{"compound": "non-crystalline Ta2O5 with 4.7 surface OH groups per square nanometer", "system": "reaction OH* + Hacac → acac* + H2O (Hacac = acetylacetone (enol)), 1.27 nm² cell", "method": "r²SCAN+rVV10", "remark": "one patch of a glass that a learned potential made; the slab has a lower form", "d(Ta–O) of the new bond in the product [Å]": 2.10}
{"compound": "Cu on Ga's site with added H near the interface of amorphous Al2O3 on amorphous InGaZnO4", "system": "1.9 Å into the amorphous InGaZnO4 from interface 1", "method": "TASK", "remark": "one site in one model; one charge is only metastable; the glass itself may hold the carrier; the same calculation in HSE06 missed its lab check", "(+1/0) charge transition level above the VBM of amorphous InGaZnO4 [eV]": -0.13}
{"compound": "amorphous WO3 with 4.1 OH per nm² (a model of tungsten's native oxide)", "system": "reaction SiMe3(NMe2) → SiMe3* + NMe2* (SiMe3(NMe2) = (dimethylamino)trimethylsilane), 1.46 nm² cell", "method": "rev-vdW-DF2//r²SCAN+rVV10", "remark": "not checked against measurements; one patch of a glass that a learned potential made", "energy of the adsorbed products relative to the separated reactants, with surface annealing [eV]": -1.06}
{"compound": "Si:As (Fd-3m, [As] = 9.2×10²⁰ cm⁻³, 1.85% of Si sites)", "system": "periodic array of neutral dopants, at the undoped r2SCAN lattice, no spin-orbit coupling", "method": "HSE06 on r²SCAN geometries", "remark": "not checked against measurements", "Fermi energy measured from the bottom of the conduction band in the dopant-free host with as many added electrons and a uniform neutralizing background [eV]": 0.269}